First-principles data

formula; system; functional; remark; result
Si dangling bond (backed by two O and one Ge) near the interface of SiO2 on Ge(001); 1.1 Å into the amorphous SiO2 from interface 2, total charge 0, reaction: Si• + HF → Si-F + H; HSE06 hybrid DFT; "one path at one site in one model; the released atom ends up bonded, not free; not checked against measurements"; energy barrier from the initial state to the transition state 0.19 eV
an O vacancy near the interface of GeO2 on Ge(001); 0.6 Å into the amorphous GeO2 from interface 1, total charge 0, reaction: Ge-Ge + H2O → Ge-OH + H-Ge; HISS; "one path at one site in one model; an end point may not be fully relaxed; may include a change elsewhere in the stack; not checked against measurements"; "energy barrier from the initial state to the transition state 0.50 eV; energy of the transition state relative to the final state 1.17 eV; ΔE = E_final − E_initial -0.67 eV"
regular Al-O bonding site near the all-amorphous interface of Al₂O₃ on In₃GaZn₂O₈; 0.0 Å into the amorphous Al2O3 from interface 1, total charge 0, reaction: among the atoms of Al-O + HF, a step that breaks Zn-O, Zn-O, O-H, O-Al and Al-O and forms Ga-O, Zn-O, Zn-O, Zn-O, O-H and Al-O; HSE06 hybrid DFT; "one path at one site in one model; a more direct path may be much lower; may include a change elsewhere in the stack; not checked against measurements"; "energy barrier from the initial state to the transition state 0.62 eV; energy of the transition state relative to the final state 0.82 eV"
a Si dangling bond (backed by three N) near the interface of Si3N4 on the polar faces of GaN; 5.1 Å into the amorphous Si3N4 from interface 2, the N face, (000-1), of GaN against Si3N4, total charge +1, reaction: Si-H + H on an anion → bare Si + H2; HISS; "one path at one site in one model; the H2 is bound to the site; not checked against measurements"; "energy barrier from the initial state to the transition state 2.26 eV; energy of the transition state relative to the final state 0.15 eV; ΔE = E_final − E_initial 2.11 eV"
unbroken, regular In-O bond in the vicinity of the a-SiO₂-on-a-InGaZnO₄ interface (model no. 2); 0.4 Å into the amorphous SiO2 from interface 1, total charge 0, reaction: In-O + HF → In-F + H-O; RPBE; "one path at one site in one model; the bonds that change differ from those named; no saddle lies above both ends; not checked against measurements"; energy barrier from the initial state to the transition state 1.22 eV
•N≡Ga3 center near the interface of Al₂O₃ on GaN(0001); 1.0 Å into the GaN from interface 2, the N face, (000-1), of GaN against Al2O3, total charge 0, reaction: N• + H2 → N-H + H; r2SCAN meta-GGA; "one path at one site in one model; the start is hardly a minimum; not checked against measurements"; "energy barrier from the initial state to the transition state 0.00 eV; ΔE = E_final − E_initial -0.48 eV"
a Ge dangling bond (backed by two Ge and one O) near the interface of Al2O3 on Ge(001); 0.3 Å into the Ge from interface 2, the lower (001) face of Ge against Al2O3, total charge +1, reaction: among the atoms of Ge-H + H in a bond of the channel, a step that breaks Ge-H, Ge-H, Ge-H and O-Al and forms Ge-H, Ge-Ge and O-H; HISS; "one path at one site in one model; a more direct path may be much lower; not checked against measurements"; "energy barrier from the initial state to the transition state 0.51 eV; energy of the transition state relative to the final state 2.89 eV"
O vacancy near the interface of an amorphous HfO₂ layer on a MoS₂ monolayer; 1.1 Å into the amorphous HfO2 from interface 1, total charge +1, reaction: H in the O vacancy → the vacancy + H on a nearby anion; HSE06+D3(BJ); "one path at one site in one model; may include a change elsewhere in the stack; not checked against measurements"; "energy barrier from the initial state to the transition state 0.93 eV; energy of the transition state relative to the final state 0.14 eV; ΔE = E_final − E_initial 0.79 eV"
a Si dangling bond (backed by two Ge and one O) near the interface of HfO2/SiO2 on Si0.75Ge0.25(001) strained to Si; 0.4 Å into the Si0.75Ge0.25 from interface 4, the lower (001) face of Si0.75Ge0.25 against SiO2, total charge 0, reaction: Si-H + HF → Si-F + H2; HISS; "one path at one site in one model; the molecule starts bonded to another atom; an end point may not be fully relaxed; not checked against measurements"; energy barrier from the initial state to the transition state 2.04 eV
an O vacancy near the interface of amorphous HfO2 on amorphous SiO2; 2.0 Å into the amorphous HfO2 from interface 1, total charge 0, reaction: among the atoms of the O vacancy + H2, a step that breaks Hf-H, Hf-O, Hf-H, Hf-O, Hf-O and Hf-H and forms Hf-O, Hf-H, Hf-O, Hf-O, Hf-O, Hf-O, Hf-H, Hf-H and O-Si; HSE06 hybrid DFT; "one path at one site in one model; a more direct path may be much lower; may include a change elsewhere in the stack; the start differs between HSE06 and r2SCAN; not checked against measurements"; energy barrier from the initial state to the transition state 0.29 eV
N3≡Ga• dangling bond near the HfO₂/GaN(0001) interface; 0.7 Å into the GaN from interface 1, the Ga face, (0001), of GaN against HfO2, total charge 0, reaction: Ga• + H2 → Ga-H + H; HISS; "one path at one site in one model; the released atom ends up bonded, not free; a doubtful saddle; no saddle lies above both ends; not checked against measurements"; energy barrier from the initial state to the transition state 0.81 eV
O vacancy near the interface of an amorphous HfO₂ layer on a WS₂ monolayer; 1.1 Å into the amorphous HfO2 from interface 1, total charge +2, reaction: H in the O vacancy + H on a nearby anion → the vacancy + H2; HISS; "one path at one site in one model; may include a change elsewhere in the stack; the reactants have a lower arrangement; not checked against measurements"; "energy barrier from the initial state to the transition state 1.25 eV; ΔE = E_final − E_initial -0.02 eV"